{"compound": "intermetallic SrPd2Al3", "space_group": "P6/mmm, #191", "method": "AM05", "mean density of states in a window of roughly ±0.2 eV centred on EF [states/eV per atom]": 0.599}
{"compound": "BeCd4SeTe4", "space_group": "Imm2, #44", "method": "HSE06", "ΔEf [eV/atom]": -0.56}